LDA predicts that GaAlPN (Pmm2) has a Hill-averaged shear modulus G_H of 66.00 GPa, an E_VRH of 168.0 GPa, a Poisson's ratio (Hill) of 0.273, an empirically predicted hardness H_V of 9.966 GPa, a longitudinal wave velocity of the polycrystalline aggregate of 7.304 km/s and a polycrystalline transverse sound velocity of 4.083 km/s.